Simulation summary

According to r²SCAN, MgCo2B2 [I4/mmm] has a formation energy per atom of -0.2 eV atom⁻¹.